Computed values

PdRhMg₂ [P4/mmm] | r²SCAN | g(EF) 0.26 per eV per atom
SrRh2Ga2 [I4/mmm] | r²SCAN | g(EF) 0.26 per eV per atom
CoHf₆Si₂ [P6̄2m] | r²SCAN | g(EF) 0.84 per eV per atom
Mg2PdZn5 [I4/mmm] | r²SCAN | g(EF) 0.29 per eV per atom
SrCa3Ni [Pmn21] | r2SCAN+rVV10 | g(EF) 0.59 per eV per atom
PaMn₂Se₆ [C2/m] | r2SCAN+rVV10 | g(EF) 0.47 per eV per atom
AlNi₅Se₈ [F4̄3m] | r²SCAN | g(EF) 0.35 per eV per atom
LaFe2Al [Pmma] | r²SCAN | g(EF) 0.59 per eV per atom
Y5ZrAs6 [C2/m] | r²SCAN | g(EF) 0.18 per eV per atom
Sn₃Zr₅Si [P6₃/mcm] | r²SCAN | g(EF) 0.52 per eV per atom
GaAu₈Y₂ [Immm] | r²SCAN | g(EF) 0.33 per eV per atom
Sc₃Ce₂Si₄ [Pnma] | r²SCAN | g(EF) 0.94 per eV per atom
Hf₆CO [P3̄1c] | r²SCAN | g(EF) 0.22 per eV per atom
CdHg₂La [Fm3̄m] | r²SCAN | g(EF) 0.41 per eV per atom
LiRuGa2 [Fm-3m] | r²SCAN | g(EF) 0.39 per eV per atom
Zr6In5Ga [Immm] | r²SCAN | g(EF) 0.55 per eV per atom
PtTeS [P3m1] | r2SCAN+rVV10 | g(EF) 0.22 per eV per atom
Rh₂TmGe₂ [I4/mmm] | r²SCAN | g(EF) 0.46 per eV per atom
GaPt₆Mg₅ [Immm] | r²SCAN | g(EF) 0.19 per eV per atom
Zn₃IrCa₃ [C2/m] | r²SCAN | g(EF) 0.54 per eV per atom
Ga₂Ta₅Sb [Fmmm] | r²SCAN | g(EF) 0.52 per eV per atom
Co₉MnTi₂ [R3m] | r²SCAN | g(EF) 0.64 per eV per atom
Rh₄Yb₃Ge₁₃ [Pm3̄n] | r²SCAN | g(EF) 0.54 per eV per atom
ordered PdSn₀.₇₅Ge₀.₂₅ [Pm] | r²SCAN | g(EF) 0.26 per eV per atom